First-principles data

## SiO2 on pseudomorphic Si0.5Ge0.5(001) with the in-plane lattice constant of Si, Si dangling bond (backed by two Si and one Ge, a centre of the Pb family) with added OH near the interface, distance from interface 1 into the Si0.5Ge0.5: 0.9 Å
r²SCAN results
remark: one site in one model; the site was built around H, so may be tight; a lower structure may be missing; includes a wider rearrangement of the stack; not checked against measurements
passivation reaction energy (negative if exothermic) exchanging atoms with O2 molecules and H2 molecules (Fermi level at mid-gap of Si0.5Ge0.5): -4.37 eV
passivation reaction energy (negative if exothermic) from H2O, releasing 1/2 H2 (Fermi level at mid-gap of Si0.5Ge0.5): -1.88 eV

## O dangling bond (backed by one Si) with added OH near the interface of SiO2 on the polar faces of 4H-SiC, d = 3.3 Å into a-SiO2 from interface 1, 4H-SiC(0001) Si face / a-SiO2
HSE06 results
remark: one site in one model; the site was built around H, so may be tight; a lower structure may be missing; not checked against measurements
passivation reaction energy (negative if exothermic) exchanging atoms with O2 molecules and H2 molecules (Fermi level at mid-gap of 4H-SiC): -1.21 eV
passivation reaction energy (negative if exothermic) from H2O, releasing 1/2 H2 (Fermi level at mid-gap of 4H-SiC): 1.40 eV